DFT results

r²SCAN+rVV10 gives SiCl4 adsorbed on amorphous SiO2 film surface with an areal OH density of 4.1/nm² (supercell area of 1.45 nm²) (remark: not checked against measurements; one patch of a glass that a learned potential made; the reference surface relaxed to a lower form; the slab has a lower form) an adsorption energy of the intact molecule, negative when bound of -0.59 eV.